- rhombohedral Bi, antimony substitutional, 1/32 substitution: DFT (LDA) (remark: doubtful) DOS near EF (about ±0.4 eV) 0.190 states/eV per atom
- Cu6MgO8 (#225): r2SCAN+D3(BJ) DOS near EF (about ±0.4 eV) 0.434 states/eV per atom
- GeAs5 (C2/m): PBEsol+D3(BJ) DOS near EF (about ±0.4 eV) 0.417 states/eV per atom
- TaHfC2 (#166), tungsten substituting for tantalum, 1/7 substitution: DFT-PBEsol DOS near EF (about ±0.4 eV) 0.278 states/eV per atom
- Sr6AlGaO2 (Fm-3m): OFR2 DOS near EF (about ±0.4 eV) 0.694 states/eV per atom
- AgBa2O3 (#71), lead substituting for silver, doped with 20% lead: r2SCAN-L DOS near EF (about ±0.4 eV) 0.134 states/eV per atom
- CoMn3 (#194): hybrid DFT (HSE06) DOS near EF (about ±0.4 eV) 0.720 states/eV per atom
- L12 Ir3Ti (#221), silver substituting for iridium, 1/24 substitution: hybrid DFT (HSE06) DOS near EF (about ±0.4 eV) 0.487 states/eV per atom
- MoSnSe3Te (#156), antimony substituting for tellurium, 1/4 substitution: DFT (LDA) DOS near EF (about ±0.4 eV) 0.339 states/eV per atom
- Al6CuNi2Pt3 (#65), neutral vacancy on the aluminum sublattice (next to 6 Al, 4 Ni and 4 Pt), 24 atoms/cell: DFT (r2SCAN) DOS near EF (about ±0.4 eV) 0.362 states/eV per atom
- Cu2Pd3Sb (#10): hybrid DFT (HSE06) DOS near EF (about ±0.4 eV) 0.274 states/eV per atom
- Fe5MnGe3 (#162): DFT-PBEsol DOS near EF (about ±0.4 eV) 0.859 states/eV per atom, spin polarization P close to the Fermi level 12.42 %, largest single-site spin moment (m_max) 2.612 Bohr magnetons